Computed values

r2SCAN+SOC gives a bismuth-for-magnesium substitution (BiMg) in SnCuMgS₄ (#74) (1 out of 4) a density of electronic states g(E) within roughly 0.4 eV on either side of the Fermi level of 0.511 states/eV per atom.
PET-OMat-S (machine-learned potential) predicts that ordered Zr₀.₅Ti₀.₅Sb (#4) has a Hill shear modulus of 51.19 GPa, a VRH-averaged elastic modulus E of 131.7 GPa, an isotropic Poisson ratio (VRH) of 0.286, a longitudinal sound velocity vl (polycrystalline) of 4.807 km s⁻¹, an aggregate shear-wave velocity VS of 2.631 km s⁻¹ and an elastic Debye temperature θD of 314.2 K.
DFT-r2SCAN gives Cd3O2Cl2 (P21/c) an atomic volume of 18.7 Å³ per atom.
DFT-PBEsol gives an atomically thin sheet of TiZr₂Se₆ a work function of 5.33 eV.